Computed values

## CuCeOS (#129)
HSE results
largest local spin magnetic moment μ_spin: 0.958 Bohr magnetons

## zinc silicate (#122), molybdenum-for-zinc substitution (MoZn), 1 in 16
GGA-PBEsol results
remark: doubtful: two programs disagree under PBEsol
largest local spin magnetic moment μ_spin: 2.164 Bohr magnetons

## NaHoS2 (R-3m)
HSE results
remark: not the ground state
largest local spin magnetic moment μ_spin: 3.954 Bohr magnetons

## vanadium dioxide(R)
HISS results
largest local spin magnetic moment μ_spin: 0.877 Bohr magnetons

## VSiO3 (#15), (0 0 1) facet, 5.0 Å film
HSE03 results
remark: not the ground state
largest local spin magnetic moment μ_spin: 2.047 Bohr magnetons

## Cs2InCrI6 (Fm-3m)
HSE results
remark: not the ground state
largest local spin magnetic moment μ_spin: 3.356 Bohr magnetons

## NiRb2Br5 (#107), (1 0 0) facet, 18.6 Å film
HISS results
largest local spin magnetic moment μ_spin: 1.300 Bohr magnetons

## vanadium diselenide (#194)
HSE06+D3(BJ) results
largest local spin magnetic moment μ_spin: 1.496 Bohr magnetons

## BiCuCaBaO5 (#99)
SCAN+rVV10 results
largest local spin magnetic moment μ_spin: 0.008 Bohr magnetons

## Al4GaInP6 (#156), neutral phosphorus vacancy defect (VP) (site 6 of 6), 36-atom cell
r²SCAN+D4 results
largest local spin magnetic moment μ_spin: 0.101 Bohr magnetons

## vanadyl molybdate (#8), (0 1 0) facet, 3.7 Å film
HSE results
largest local spin magnetic moment μ_spin: 0.754 Bohr magnetons

## Rb4IrO4 (I4/m)
HISS results
remark: not the ground state
largest local spin magnetic moment μ_spin: 1.540 Bohr magnetons

## FeLaSrBaO6 (#216)
r²SCAN results
remark: not the ground state
largest local spin magnetic moment μ_spin: 2.658 Bohr magnetons

## scheelite gadolinium niobate, (1 0 1) facet, 14.2 Å film
HSE results
largest local spin magnetic moment μ_spin: 6.946 Bohr magnetons

## Mn8N, (111) slab, about 8 Å thick
HSE12 results
largest local spin magnetic moment μ_spin: 3.997 Bohr magnetons

## Cu2LaO4 (#88)
HSE results
largest local spin magnetic moment μ_spin: 0.459 Bohr magnetons

## CrRb2F5 (#123)
r²SCAN results
largest local spin magnetic moment μ_spin: 2.522 Bohr magnetons

## Cu2Ni3Ir (#164)
HSE results
remark: doubtful
largest local spin magnetic moment μ_spin: 1.176 Bohr magnetons

## delafossite CuScO2 (#166), bismuth-for-copper substitution (BiCu), 1 in 7
mBJ results
remark: doubtful: differences from other cells or methods may come from unequal k-meshes, smearings or other settings
largest local spin magnetic moment μ_spin: 0.691 Bohr magnetons

## Ca2NiWO6 (P21/c), (010) surface, 11.0 Å film
vdW-DF-cx results
largest local spin magnetic moment μ_spin: 1.554 Bohr magnetons

## europium(II) hydride (#62), (0 0 1) facet, 10.4 Å film
r²SCAN results
largest local spin magnetic moment μ_spin: 6.557 Bohr magnetons

## protactinium tetrachloride (#141), (1 1 0) facet, 8.8 Å film
GGA-PBEsol results
largest local spin magnetic moment μ_spin: 1.210 Bohr magnetons

## ZrOTe (P4/nmm), I substituting for Te, 1 in 8
LMBJ results
largest local spin magnetic moment μ_spin: 0.125 Bohr magnetons

## FeLa2BaS5 (#140)
optB88-vdW results
largest local spin magnetic moment μ_spin: 3.129 Bohr magnetons